α-cristobalite SiO2(101) with a single-silanol density of 4.9 nm⁻², reaction O-SiHCl2* + N2O → O-SiCl2(OH)* + N2 (oxidant's insertion; following O-H* + SiHCl3 → O-SiHCl2* + HCl; the grafted Si is bonded to one O of the surface), slab area 1.63 nm² per cell / r2SCAN+rVV10 (remark: not checked against measurements) / binding energy of the reactant to the surface (negative if bound): -0.28 eV / reaction energy from separated reactants to separated products: -3.82 eV / E_rxn at the preferred site among those considered (non-interacting reactants to non-interacting products): -4.22 eV / energy of reaction with all products still adsorbed, relative to the isolated reactants: -3.94 eV / desorption energy of the gas-phase product: 0.12 eV